Calculated properties

[DFT-r2SCAN] H at the Ta Σ3 (111) symmetric tilt GB with [1-10] tilt axis (bcc), area per solute atom of 0.76 nm² (remark: this method missed its lab check): energy change on moving the solute from an interstitial site in bulk Ta to the most stable segregation site = -0.06 eV
[r2SCAN+rVV10] Si(100)-(2×1):H (one H per dimer atom), reaction Si-H* + BMe3 → Si-BMe2* + CH4 (ligand exchange on a hydrogen-ended surface), A_cell = 1.18 nm²: saddle-point distance R(H···C) of the bond formed in the reaction = 1.43 Å, saddle-point distance R(B···Si) of the bond formed in the reaction = 2.18 Å, TS bond length of the scissile Si-H bond = 1.90 Å, TS bond length of the scissile B-C bond = 1.81 Å, lower bound on the imaginary frequency of the transition state = 890 cm^-1
[PBEsol on r2SCAN+rVV10 geometries] shorted capacitor of tetragonal (P42/nmc) HfO2 (100) between O-ended RuO2(100) electrodes, 8 cation planes thick, clamped to the polar phase's lattice, pseudocubic indices, fourfold axis in the plane along the polar phase's long axis, rutile RuO2 strained to fit the film, abrupt single-domain model (remark: the same calculation in HSE06 missed its lab check; the film's middle turned polar; an electrode reconstructed): interfacial E_C − E_F (top and bottom average) = 2.62 eV, hole barrier height averaged over both interfaces = 1.73 eV
[RPBE ΔSCF on r2SCAN+rVV10 geometries] adsorbate-free Ni (111) facet, surface Ni atom (bonded to H and 9 Ni; level with the adsorbate-free surface's top heavy atom; one of 2 alike) beside the adsorbed product of the step SiH4 → SiH3* + H*, areal coverage of 1.20 per square nanometer (remark: its lab check passed, but had no case like this; its calibration, in a metal, may not carry over; the product may have lower forms; about the mean of a spin-split line): Ni 2p3/2 binding energy (referenced to the Fermi level, calibrated to one measured line) = 851.86 eV